Simulation summary

Within SevenNet-l3i5 (machine-learned potential), a neutral Pd antisite on the Cr site (PdCr) in CrPdAu₂ [P4/mmm] (32 atoms per supercell, pure elements as reference) is found to have a defect formation energy of -0.9 eV.
A neutral vacancy on the Se sublattice (VSe) (site 1 of 3) in HfTiSe₃Te [Pm] (24 atoms per supercell, pure elements as reference) was studied in r²SCAN+D3(BJ), where its defect formation energy equals 3.2 eV.
A neutral Ne interstitial (Neᵢ) in PtSe [P4₂/m] (32-site supercell, μ_Se at the Se-rich limit) was studied in PBEsol, where its defect formation energy equals 2.8 eV.
Within MACE-MPA-0 (machine-learned potential), a neutral H interstitial in Y2AgGa9 [P4/mmm] (24-atom cell, from the pure elements) is found to have a defect formation energy of 0.0 eV.
Within OFR2, a neutral C vacancy (site 2 of 2) in Zr5C4N [Immm] (30-atom cell, from the pure elements) (remark: doubtful: it includes the strain energy of another functional's geometry) is found to have a defect formation energy of 1.6 eV.
A neutral B interstitial (Bᵢ) in InSb₄Te₇ [P3̄m1] (36 atoms per supercell, pure elements as reference) was studied in HSE06+D3(BJ) (remark: doubtful: it includes the strain energy of another functional's geometry), where its defect formation energy equals 1.9 eV.
Within PBEsol, neutral interstitial C (Cᵢ) in Hf₅Ti₂C₇ [P1̄] (42 atoms per supercell, pure elements as reference) is found to have a defect formation energy of 2.3 eV.
Within PET-OMat-S (machine-learned potential), a neutral vacancy on the Ag sublattice (VAg) (site 1 of 7) in Ag₁₄GaSn [Amm2] (32 atoms per supercell, pure elements as reference) is found to have a defect formation energy of 0.8 eV.
Within PET-OMAD-S (machine-learned potential), a neutral vacancy on the La sublattice (VLa) (next to 3 Sb and 3 Te) in La₆BiSb₃Te₂ [P1̄] (36 atoms per supercell, pure elements as reference) is found to have a defect formation energy of 2.7 eV.
A neutral Se antisite on the Te site (SeTe) (site 1 of 4) in MgCd₇Se₄Te₄ [P3m1] (48 atoms per supercell, pure elements as reference) was studied in MACE-MPA-0 (machine-learned potential), where its defect formation energy equals -0.4 eV.
A neutral La-on-Zn antisite in CaLa2Zn [Immm] (36-atom cell, from the pure elements) was studied in PBEsol, where its defect formation energy equals 1.2 eV.
A neutral vacancy on the Ge sublattice (VGe) (site 4 of 10) in SnGe₁₀Si [Cm] (36 atoms per supercell, pure elements as reference) was studied in LAK (remark: doubtful: it includes the strain energy of another functional's geometry), where its defect formation energy equals 2.4 eV.
Within r2SCAN, a neutral vacancy on the In sublattice (VIn) (site 1 of 3) in In₆P₅As [C2] (36 atoms per supercell, pure elements as reference) (remark: doubtful) is found to have a defect formation energy of 4.8 eV.
Within TM, a neutral S vacancy (site 1 of 5) in Hf4S5Te3 [Pm] (24-atom cell, from the pure elements) (remark: doubtful: it includes the strain energy of another functional's geometry) is found to have a defect formation energy of 4.4 eV.
A neutral vacancy on the Hf sublattice (VHf) (6-fold site) in Hf₃Co₄Si₄ [Immm] (33 atoms per supercell, pure elements as reference) was studied in HSE06 (remark: doubtful: it includes the strain energy of another functional's geometry), where its defect formation energy equals 4.3 eV.
Within r2SCAN, a neutral vacancy on the Ga sublattice (VGa) (8-fold site) in CaRhGa₃ [I4mm] (25 atoms per supercell, pure elements as reference) is found to have a defect formation energy of 1.8 eV.
A neutral S vacancy (next to 1 Cd and 3 Zn) in CdZn2S3 [Imm2] (30-atom cell, from the pure elements) was studied in vdW-DF-cx (remark: doubtful: it includes the strain energy of another functional's geometry), where its defect formation energy equals 3.6 eV.
A neutral vacancy on the O sublattice (VO) (site 3 of 3) in Li₂MnTeO₆ [C2] (30 atoms per supercell, pure elements as reference) was studied in r2SCAN, where its defect formation energy equals 2.5 eV.
A neutral Si vacancy (site 2 of 2) in MgBeSi2As4 [I-4] (64-atom cell, from the pure elements) was studied in optB88-vdW (remark: doubtful: it includes the strain energy of another functional's geometry), where its defect formation energy equals 3.3 eV.
Within PET-OMAD-S (machine-learned potential), a neutral vacancy on the Nb sublattice (VNb) in ScNbSi [I4/mmm] (30 atoms per supercell, pure elements as reference) is found to have a defect formation energy of 1.9 eV.
Within r2SCAN, a neutral B vacancy in Co8NiB2Si4 [I-42m] (30-atom cell, from the pure elements) is found to have a defect formation energy of 2.0 eV.
Within PET-OMat-S (machine-learned potential), a neutral Mg vacancy (site 1 of 4) in Mg7CuO8 [P4/mmm] (32-atom cell, from the pure elements) is found to have a defect formation energy of 5.2 eV.
Within LDA, a neutral N interstitial in SrCaSi [P31m] (27-atom cell, from the pure elements) (remark: doubtful: it includes the strain energy of another functional's geometry) is found to have a defect formation energy of -1.9 eV.
A neutral vacancy on the Mg sublattice (VMg) (12-fold site) in Ba₂Mg₁₇ [R3̄m] (38-site supercell, μ_Ba at the Ba-rich limit) was studied in vdW-DF-cx (remark: doubtful: it includes the strain energy of another functional's geometry), where its defect formation energy equals 1.0 eV.
A neutral Pt vacancy in Pt2Pd3Cu [P4/mmm] (54-atom cell, from the pure elements) was studied in r2SCAN, where its defect formation energy equals 1.3 eV.
A neutral Ag antisite on the Zn site (AgZn) in Sc₄Ag₂ZnAl [R3̄m] (32 atoms per supercell, pure elements as reference) was studied in HSE06 (remark: doubtful: it includes the strain energy of another functional's geometry), where its defect formation energy equals 0.2 eV.
Within PET-OMAD-S (machine-learned potential), a neutral vacancy on the La sublattice (VLa) (site 1 of 2) in LaPtAs [P6₃/mmc] (36 atoms per supercell, pure elements as reference) is found to have a defect formation energy of 4.6 eV.
Within HSE06, a neutral Ge antisite on the Ga site (GeGa) in Ca₃RhGa₃Ge₂ [P6̄2m] (27 atoms per supercell, pure elements as reference) (remark: doubtful: it includes the strain energy of another functional's geometry) is found to have a defect formation energy of 0.0 eV.
Neutral interstitial Se (Seᵢ) in PbCd₃Se₂Te₂ [Pm] (32 atoms per supercell, pure elements as reference) was studied in MS-PBEl (remark: doubtful: it includes the strain energy of another functional's geometry), where its defect formation energy equals 0.8 eV.
Within PBEsol, a neutral vacancy on the La sublattice (VLa) (site 2 of 3) in La₅Si₂Te [Fmmm] (32 atoms per supercell, pure elements as reference) is found to have a defect formation energy of 1.5 eV.
A neutral Te antisite on the Se site (TeSe) in ordered PbSe₀.₅Te₀.₅ [Pmmn] (32 atoms per supercell, pure elements as reference) was studied in r2SCAN, where its defect formation energy equals 0.4 eV.
Within r²SCAN+D3(BJ), a neutral vacancy on the S sublattice (VS) (site 3 of 7) in NbW₃S₇Se [P3m1] (36 atoms per supercell, pure elements as reference) is found to have a defect formation energy of 3.7 eV.